| compound | system | functional | remark | result |
|---|---|---|---|---|
| Si₃H₈(ads) on (Co,Si)-terminated CoSi(100) with Cl preadsorbed at 8.5 nm⁻² | slab cell with a surface area of 1.17 nm² | RPBE//rev-vdW-DF2 | the same calculation in rev-vdW-DF2 missed its lab check on clean surfaces; the surface itself rearranges; it may split as it lands | surface binding energy of the adsorbate, Eb (negative if bound) 0.23 eV |
| Ru(acac)2(CO)2 adsorbed on Ru(0001) precovered with 4.4 C2H5 per nm² | 1.59 nm² cell, acac: acetylacetonate | r2SCAN+rVV10//rev-vdW-DF2 | the same calculation in rev-vdW-DF2 missed its lab check on clean surfaces; the layer rearranges into a higher form than its reference, and a lower one may exist; the search may have missed a lower arrangement of the layer | surface binding energy of the adsorbate, Eb (negative if bound) -2.08 eV; adsorption energy penalty vs. the clean surface (positive = weaker binding) 1.62 eV |
| trisilylamine adsorbed on aminated monoclinic HfO2(001), with 3.8 bridging NH2 and 3.8 bridging OH per nm² | non-dissociative adsorption, θ = 0.95 nm⁻² | HSE06-D3//r2SCAN+rVV10 | not checked against measurements; the surface is metastable, as it has a lower form | adsorption energy, negative when adsorption is favourable -1.05 eV |
| SiHCl3 adsorbed on bare Pt(111) | coverage 0.94 per nm², intact | rev-vdW-DF2 | the same calculation in r2SCAN+rVV10 missed its lab check; at best metastable, as a reacted form is lower in r2SCAN+rVV10 | adsorption energy, negative when adsorption is favourable -0.52 eV |
| Ir(C₂H₄)₂(acac) on Ir(111) with 6.2 CH₃ nm⁻² preadsorbed | 1.61 nm² cell, acac: acetylacetonate | rev-vdW-DF2 | this method missed its lab check on clean surfaces | surface binding energy of the adsorbate, Eb (negative if bound) -0.72 eV |
| CoCp2 adsorbed on bare rutile TiO2(110) | non-dissociative adsorption, θ = 0.87 nm⁻² | HSE06-D3//r2SCAN+rVV10 | not checked against measurements; the program warned about an electronic state; the gap nearly closes, so it's sensitive to the cell and method; depends on the slab's thickness | adsorption energy, negative when adsorption is favourable -1.00 eV |
| SiCl₂ at the mono-H-terminated Si(111) surface, one H per topmost Si | non-dissociative adsorption, θ = 0.87 nm⁻² | rev-vdW-DF2//r2SCAN+rVV10 | not checked against measurements | adsorption energy, negative when adsorption is favourable -0.39 eV |
| H₂O₂ adsorbed on Rh(111) already carrying 6.0 Cl adatoms per square nanometre | slab cell with a surface area of 1.01 nm² | rev-vdW-DF2 | this method missed its lab check on clean surfaces; an adsorbed state may be short-lived | surface binding energy of the adsorbate, Eb (negative if bound) -0.65 eV; adsorption energy penalty vs. the clean surface (positive = weaker binding) -0.02 eV |